Calculated properties

1. an isolated pair of neutral As and I atoms, lowest electronic state found, head-on collision, by centre-of-mass energy: scalar-relativistic CCSD(T) (remark: not checked against measurements) apsis of the collision at 1 eV 1.985 Å, apsis of the collision at 3 eV 1.892 Å, apsis of the collision at 10 eV 1.708 Å, apsis of the collision at 30 eV 1.473 Å, apsis of the collision at 100 eV 1.172 Å, apsis of the collision at 300 eV 0.915 Å
2. isolated neutral B–Sr diatomic system, lowest-energy state found, zero impact parameter, as a function of c.m. collision energy: scalar-relativistic LDA (remark: not checked against measurements) apsis of the collision at 1 eV 1.803 Å, apsis of the collision at 3 eV 1.615 Å, apsis of the collision at 10 eV 1.327 Å, apsis of the collision at 30 eV 1.072 Å, apsis of the collision at 100 eV 0.810 Å, apsis of the collision at 300 eV 0.573 Å
3. isolated neutral Ga–Tl diatomic system, lowest-energy state found, zero impact parameter, as a function of c.m. collision energy: scalar-relativistic LDA (remark: not checked against measurements; lacks spin-orbit coupling, which matters here) apsis of the collision at 1 eV 1.952 Å, apsis of the collision at 3 eV 1.842 Å, apsis of the collision at 10 eV 1.644 Å, apsis of the collision at 30 eV 1.418 Å, apsis of the collision at 100 eV 1.157 Å
4. isolated neutral Br–Cd diatomic system, lowest-energy state found, zero impact parameter, as a function of c.m. collision energy: scalar-relativistic MP2 (remark: not checked against measurements) apsis of the collision at 1000 eV 0.662 Å, apsis of the collision at 3000 eV 0.4694 Å
5. isolated neutral Li–Cu diatomic system, lowest-energy state found, zero impact parameter, as a function of c.m. collision energy: scalar-relativistic PBE0 (remark: not checked against measurements) apsis of the collision at 1 eV 1.466 Å, apsis of the collision at 3 eV 1.315 Å, apsis of the collision at 10 eV 1.071 Å, apsis of the collision at 30 eV 0.845 Å, apsis of the collision at 100 eV 0.617 Å, apsis of the collision at 300 eV 0.4232 Å
6. an isolated pair of neutral He and Ca atoms, lowest electronic state found, head-on collision, by centre-of-mass energy: scalar-relativistic r2SCAN (remark: not checked against measurements) apsis of the collision at 1000 eV 0.2021 Å, apsis of the collision at 3000 eV 0.1026 Å
7. isolated neutral F–Pb diatomic system, lowest-energy state found, zero impact parameter, as a function of c.m. collision energy: scalar-relativistic r2SCAN (remark: not checked against measurements) apsis of the collision at 300 eV 0.745 Å, apsis of the collision at 1000 eV 0.524 Å, apsis of the collision at 3000 eV 0.3551 Å
8. isolated neutral N–Mg diatomic system, lowest-energy state found, zero impact parameter, as a function of c.m. collision energy: scalar-relativistic CCSD(T) (remark: not checked against measurements; less sure, as one determinant describes the pair poorly) apsis of the collision at 10 eV 1.224 Å